Simulation summary

We ran r²SCAN+U and HSE06 on MnCrF₅ (C2/c, no. 15) and found that its highest polar LO phonon frequency is 707 cm^-1.

We ran r²SCAN and r²SCAN+rVV10 on CaSc2Te4 (P2/m) and found that its static ε_r is 17.7.